First-principles data

At the HISS+SOC level, the (100) facet of CsHO in Pnma (4.4 Å slab) shows a theoretical bandgap of 4.48 eV.
Experiment gives undoped BeS (F-43m) a band gap of 5.5 eV. At the r²SCAN0 level, Rh replacing Be in zincblende BeS in F4̄3m (sublattice concentration 1/27) (remark: doubtful) shows a theoretical widest gap in the density of states around E_F of 2.820 eV.
At the SOGGA level, Ti replacing Ta in TaRhNiZn in I4̄m2 (sublattice concentration 1/8) (remark: doubtful: it includes the strain energy of another functional's geometry) shows an energy of substitution of -0.81 eV.
At the GGA-PBEsol level, Si replacing Ge in MgGeAs₂ in I4̄2d (sublattice concentration 1/8) shows an energy of substitution of -0.22 eV.
According to HSE, Sn replacing Ti in Ti₂C in I4₁/amd (sublattice concentration 1/16) has a mean density of states in a window of roughly ±0.4 eV centred on E_F of 0.359 states/eV per atom.
According to TM, Ta substituting for Mo in Cs3MoO3F3 in R3 (1 in 4) has a theoretical widest gap in the density of states around E_F of 3.377 eV and a theoretical electronic gap between occupied and empty levels of 0.572 eV.
According to r²SCAN, Sn substituting for Sb (4-fold site) in Sr2Ir4InSb3 in C222 (1 in 9) has a mean density of states in a window of roughly ±0.4 eV centred on E_F of 0.542 states/eV per atom.
According to r²SCAN-L, Yb₃LuO₄Cl₄ in Pm (remark: doubtful: it includes the strain energy of another functional's geometry) has an YbOCl–LuOCl mixing energy (R3̄m endmembers as reference) of -0.119 meV/atom.